Calculated properties

cubic Cu (copper) in Fm-3m, No. 225, atomic silicon adsorbed on the (111) surface, unreconstructed (332) vicinal face with 11.7 Å terraces, close-packed B ledges (triangular microfacets) decorated with one silicon atom per 7.6 Å, each attached to 1 Cu at the ledge's foot, 2 at its edge and 2 in the terrace by DFT (PBEsol) (remark: not checked against measurements) → energy relative to the most stable terrace site -0.91 eV
tetragonal Nb4N3 in I4/mmm, No. 139, Y diffusion by exchange with a vacancy, substitutional on the Nb site, paired with V_Nb by RPBE on r2SCAN geometries (remark: not checked against measurements; activation energies built on it missed their lab check) → Em in the (001) plane 3.59 eV, upper bound on the barrier to 3D long-range migration, Em 4.30 eV, highest saddle-point energy for solute jumps, relative to the most stable solute–vacancy pair 3.59 eV
A-type lanthanum(III) oxide, Ge-O pair (Ge_La–O_i), charge -1, C1 but nearly Cs symmetry, local vibrational mode: the 3rd highest of 5, mostly of atoms other than the defect's O by r2SCAN meta-GGA (remark: the structure may be metastable in r2SCAN; the structure changed as it relaxed) → fraction of the mode's kinetic energy on one O atom 2.82 Å from the defect O atom 0.48, fraction of the mode's kinetic energy on one O atom 2.81 Å from the defect O atom 0.27, fractional contribution to the mode kinetic energy from a Ge neighbour 1.74 Å away from the O of the defect 0.15, fraction of the mode's kinetic energy on one O atom 2.88 Å from the defect O atom 0.02
reaction Al(CH3CH(CH2)CH3)Cl2* → AlCl2* + CH3CH(CH2)CH3* on Al/Cu-terminated η2-CuAl(001) (axes b < c < a) by rev-vdW-DF2 (remark: this method puts whole depositions too far uphill) → ΔE of reaction with adsorbates at infinite separation 0.24 eV
non-crystalline Ga-Zn oxide of metal composition Ga:Zn = 1:1, Ga atom (bonded to 4 O; 3.99 Å from the defect) at an O vacancy holding one H (charge +1; as H on metal; the missing O was bonded to 3 Ga; nearest metals Ga at 1.9 Å, Ga at 2.4 Å, Ga at 2.8 Å, Zn at 2.9 Å and Zn at 3.4 Å) by r2SCAN meta-GGA (remark: not checked against measurements; a learned potential made the glass; without the cell's charged background, about 0.2 eV higher per unit of positive charge; with the core hole its sign may differ) → initial-state contribution to the Ga 1s binding energy shift from the average over Ga atoms in the defect-free film -0.23 eV, initial-state gallium 1s core-electron binding energy minus that of the same atom without the defect -0.12 eV
perovskite BaTiO3 with 2 substitutional Er_Ti and 1 V_O in 8 formula units, most stable configuration found, fully relaxed, P1 symmetry, pseudocubic a ≤ b ≤ c by r2SCAN+rVV10 (remark: not checked against measurements) → cell length a 4.087 angstrom, lattice parameter b 4.089 angstrom, unit-cell dimension c 4.113 angstrom, formula-unit volume 68.73 Å³, average cation–anion–cation bond angle between linked octahedra 170.5 deg, maximum deviation of the cell angles from 90° 0.2 deg
wurtzite AlN in P63mc, Ca on Al's site next to Zn on Al's site, charge -1, spin 1/2, about Cs symmetry, nucleus: N with 4 Al at 1.86 to 1.91 Å, 2.79 Å from the atom with the most spin, mean of 2 alike by DD-PBE0 on HSE06 geometries → a_iso(¹⁴N) 3.29 MHz, ¹⁴N anisotropic hyperfine constant b (A∥ = a + 2b) 2.39 MHz, spin-up minus spin-down electron count in the atom's Voronoi cell 0.040 electrons
hydroxylated bixbyite Y2O3(111), with 3.1 bridging OH per nm², after adsorbing 0.5 HCl per nm², 1.94 nm² cell by r2SCAN+rVV10 → Q_Bader (mean) of added Cl bound to 3 Y -0.83 e, average Cl–Y distance for added Cl with 3 bonded Y neighbours 2.985 angstrom
amorphous In-Zn oxide (In:Zn = 2:1), O atom (bonded to 1 In and 2 Zn at 1.88 to 2.05 Å), defect-free, quenched sample 8 by HSE06 on r2SCAN geometries (remark: such values missed their lab check; a learned potential made the glass) → ¹⁷O quadrupole coupling constant (C_Q) 4.97 MHz
gaseous Ga2(C7H10F6NO2)2(Me)4 in the saturated vapor over solid Ga2(C7H10F6NO2)2(Me)4 (C7H10F6NO2 has SMILES COCCNCC([O-])(C(F)(F)F)C(F)(F)F), molecular crystal, space group P21/c, 2 formula units per primitive cell, hypothetical packing copied from the In analogue by r2SCAN-D4//rev-vdW-DF2 (remark: the same calculation in rev-vdW-DF2 missed its lab check on differences between like compounds; melting and decomposition are ignored; this method overstates metal-organics' vapor pressures, on average over tenfold; the molecule's bonds changed as the crystal relaxed, so its structure may be wrong; the molecule's bonding changes as it leaves the crystal) → mol. frac. at temp. where VP is 1 Torr 1.7e-07
hexagonal MoP (molybdenum phosphide) in P-6m2, No. 187, Nb diffusion by exchange with a vacancy, substitutional on the Mo site, paired with V_Mo by RPBE on r2SCAN geometries (remark: not checked against measurements; a structure wasn't relaxed in its final electronic state) → solute–vacancy binding enthalpy at 0 K (positive when the pair is bound) 0.01 eV
trigonal W2C (tungsten semicarbide) in P-31m, No. 162, gallium impurity atoms dissolved, rich limits from the elemental reference phases or the onset of spontaneous vacancy formation, neglecting secondary compound phases by RPBE on r2SCAN geometries (remark: not checked against measurements) → equilibrium interstitial diffusion activation energy Q in the W-rich limit, measured from its lowest-energy site 4.33 eV, equilibrium interstitial diffusion activation energy Q in the C-rich limit, measured from its lowest-energy site 4.38 eV
O interstitial at the SiO2/Si0.75Ge0.25(001) interface (Si0.75Ge0.25 strained to Si), 0.1 Å into the Si0.75Ge0.25 from interface 1, bonded to 2 Si at charge 0, bonded to 2 Si at charge -2, Fermi level at the VBM of Si0.75Ge0.25, against O2 molecules by HISS (remark: one site in one model; not checked against measurements) → defect formation energy in charge state 0 -4.23 eV
wurtzite GaN in P63mc, Sc on Ga's site next to Zn on Ga's site, charge 0, spin 1/2, about Cs symmetry, nucleus: N with 3 Ga at 1.95 Å and 1 Zn at 2.22 Å, with the most spin by HSE06 hybrid DFT → smallest-magnitude principal value of the ¹⁴N hyperfine tensor -5.12 MHz, ¹⁴N A-tensor eigenvalue of intermediate magnitude -5.13 MHz, largest-magnitude principal value of the ¹⁴N hyperfine tensor 77.7 MHz, core-polarization contribution to the ¹⁴N isotropic hyperfine coupling constant -28.2 MHz
(2×1) Ge(100) dimer surface with OH–dimer–H units, OH consistently on the same side of the row, recoil ejection of GeH from the surface, GeH with 3 Ge-Ge bonds to the surface given a translational kick straight out along the normal, its Ge starting 2.12 Å under the highest atom, in a 1.28 nm² cell at 0 K by r2SCAN molecular dynamics (remark: this method missed its lab check on differences between elements' cohesive energies; a weaker kick sends it skimming sideways, and might free it in the end) → recoil ejection threshold 8.01 eV, threshold recoil energy divided by the unrelaxed removal energy 1.42
reaction SiI* + H* → HI* + Si* on Si-terminated TaSi2(10-12) precovered with 7.9 Si per nm², in-plane cell area 1.53 nm² by rev-vdW-DF2 (remark: this method missed its lab check on clean surfaces' barriers; the clean surface's value is doubtful) → ETS(covered) − ETS(clean), both relative to the gas phase -0.10 eV
non-crystalline In-Ga oxide of metal composition In:Ga = 1:2, Ga atom (bonded to 4 O; 2.44 Å from the defect) at interstitial H (charge -1; as a hydroxyl; nearest metals Ga at 2.4 Å, Ga at 2.5 Å, Ga at 2.6 Å, Ga at 2.6 Å and In at 2.8 Å) by HSE06 on r2SCAN geometries (remark: such values missed their lab check; a learned potential made the glass; metals trap two of the electrons, and in HSE06 such forms are almost never as stable as charge +1; includes a lasting rearrangement of the glass) → NQCC C_Q for Ga-71 28.4 MHz
F solutes at the symmetric Σ11 (113)[1-10] tilt boundary in fcc Al, substitutional at Al site, 1.08 solute atoms/nm² by r2SCAN + Landauer transport (remark: this method missed its lab check on pure metals' clean boundaries; may not be converged) → excess specific resistance relative to the clean boundary 0.056 fΩ m², area-normalized resistance 0.402 fΩ m², 1 − T̄ (T̄ = mean electron transmission probability) 36.6 %, area-normalised Landauer conductance, G/A 0.9098 ×10¹⁵ S/m²
Al(C2H5)3I* + Cu* → Al(C2H5)2I* + Cu(C2H5)* on θ-CuAl2(101) with mixed Al/Cu termination by RPBE//rev-vdW-DF2 (remark: a lower path, on which other bonds change too, may exist; only an estimate, as no saddle converged) → activation barrier with respect to the separately adsorbed reactants 0.66 eV
Pt (platinum), Ni-vacancy complex (Ni_Pt–V_Pt), lowest-energy state along the hop path by RPBE (remark: a rival form or path lies close; the same calculation in PBEsol missed its lab check) → defect relaxation volume -10.7 Å³
β-Si3N4(0001) with 6.0 NH2 and 6.0 NH per nm², band of the N-H stretch of hydrogen-bonded NH2 bonded to Hf and Si (the lower in wavenumber of 2 such; one mode per cell) at the reacting site before the step N-H* + N-Hf(NH2)3* → (N)2Hf(NH2)2* + NH3 (earlier: HfCl4 binds at N-H and loses Cl as HCl, then NH3 replaces the grafted group's Cl with NH2, releasing HCl (three times)), 1.5 nm² cell by r2SCAN+rVV10 (remark: not checked against measurements) → infrared intensity per cell for polarization perpendicular to the surface 16 km/mol
hydroxylated m-HfO2(-111) with 2.3 terminal and 2.3 bridging OH groups per nm², band of the O-H stretch of hydrogen-bonded OH bonded to two Hf (the higher in wavenumber of 2 such; one mode per cell) at the reacting site after the step O-H* + Si(nPr)Cl3 → O-Si(nPr)Cl2* + HCl, in-plane cell area of 1.3 nm² by r2SCAN+rVV10 (remark: such values missed their lab check in r2SCAN+rVV10; the product may have lower forms; rough for a hydrogen-bonded group) → anharmonicity-corrected wavenumber (Morse model) 3160 1/cm
initially bare Si0.5Ge0.5(100), with buckled dimers (p(2×2)), after adsorbing 19.6 O per nm², 1.23 nm² cell by HSE06//r2SCAN+rVV10 (remark: a rebuilt layer, which a real surface needn't reach; one random arrangement of the alloy; r2SCAN+rVV10 missed its lab check on level shifts) → highest occupied energy level in the top half of the slab with respect to vacuum -5.18 eV, E_LUMO − E_vac for the upper half of the slab -4.35 eV
alpha-aluminium oxide, C-F pair (C_O–F_O), energetically preferred configuration in each charge state by DD-r2SCAN (remark: the supercell may bias an open shell's anisotropy; not checked against measurements) → lowest principal value of the force dipole tensor at defect charge q = 0 (positive when it dilates the crystal) 8.3 eV, middle principal value of the elastic dipole tensor Pij at q = 0 (positive = expands the crystal) 11.7 eV, P1 in the 0 charge state (elastic dipole principal values ordered P1 ≥ P2 ≥ P3, positive for dilatation of the crystal) 18.6 eV